DFT-r2SCAN predicts that LaCu4Al (Cmmm) has a crystal density of 7.17 g/cc, an energy relative to competing phases of -4 meV per atom, an E_coh per atom of 4.13 eV per atom and an electronic density of states at the Fermi level N(E_F) of 0.48 per eV per atom.
DFT-r2SCAN gives orthorhombic CoNbSi2 (Pbam) a crystal density of 6.64 g/cc, an energy relative to competing phases of 28 meV per atom, an E_coh per atom of 5.71 eV per atom and an electronic density of states at the Fermi level N(E_F) of 0.38 per eV per atom.
r2SCAN+rVV10 predicts that Cd8TeS15 (R3) has a crystal density of 4.83 g/cc, an energy relative to competing phases of 48 meV per atom and an E_coh per atom of 2.95 eV per atom.
r2SCAN+rVV10 gives NaInSn2Se2S4 (C2/m) a crystal density of 4.37 g/cc, an energy relative to competing phases of 18 meV per atom and an E_coh per atom of 3.57 eV per atom.
DFT-r2SCAN gives GeSi2N4 (I-42d) a crystal density of 4.34 g/cc, an energy relative to competing phases of 81 meV per atom and an E_coh per atom of 5.43 eV per atom.
r2SCAN+rVV10 predicts that hexagonal HgP2 (P6_3/mmc) has a crystal density of 6.46 g/cc, an energy relative to competing phases of 38 meV per atom and an E_coh per atom of 2.57 eV per atom.
r2SCAN+rVV10 gives hexagonal YAs (P6_3/mmc) a crystal density of 4.55 g/cc, an energy relative to competing phases of 280 meV per atom, an E_coh per atom of 5.25 eV per atom and an electronic density of states at the Fermi level N(E_F) of 0.02 per eV per atom. In experiments on YAs (Fm-3m), the cohesive energy is 1043 kJ/mol (heats of formation). In experiments on YAs (phase not stated), the density is 5.59 g/cm³ (cubic).
DFT-r2SCAN gives triclinic Te20O41 (P1) a crystal density of 5.50 g/cc.
DFT-r2SCAN predicts that orthorhombic CoW2B2 (Immm) has a crystal density of 14.65 g/cc, an E_coh per atom of 7.03 eV per atom and an electronic density of states at the Fermi level N(E_F) of 0.472 per eV per atom.
DFT-PBEsol predicts that cubic Ga6Sr4O13 (I-43m) has a crystal density of 4.10 g/cc and an energy relative to competing phases of 66 meV per atom.
DFT-r2SCAN gives monoclinic VAcO4 (P2_1/c) a crystal density of 6.34 g/cc, an energy relative to competing phases of -267 meV per atom and an E_coh per atom of 6.58 eV per atom.
r2SCAN+rVV10 predicts that MgZnTe2 (R3m) has a crystal density of 4.66 g/cc, an energy relative to competing phases of 24 meV per atom and an E_coh per atom of 2.88 eV per atom.